Relaxed structures from a DFT study of the gas-phase protolysis Ru(C2H5)Cp(CO)2 + CH3SH → Ru(CH3S)Cp(CO)2 + C2H6

They can include metastable forms and fragments. Learned potentials proposed many of the starting structures.

A free molecule (8 C, 8 H, 2 O, 1 Ru and 1 S atoms, singlet), relaxed in ωB97X-D3(BJ):
20
pbc="F F F"
Ru -0.439 -0.572 -0.12
C 1.364 1.221 -2.206
H 2.014 0.351 -2.387
H 1.462 1.905 -3.063
H 1.72 1.747 -1.306
S -0.376 0.757 -2.078
C 0.859 0.406 1.419
H 1.927 0.58 1.297
C 0.248 -0.766 1.994
H 0.773 -1.641 2.373
C -1.158 -0.571 1.991
H -1.9 -1.276 2.365
C -1.432 0.721 1.418
H -2.412 1.176 1.286
C -0.183 1.315 1.086
H -0.056 2.275 0.588
C 0.766 -1.735 -0.959
O 1.522 -2.432 -1.46
C -1.897 -1.463 -0.897
O -2.803 -1.999 -1.343
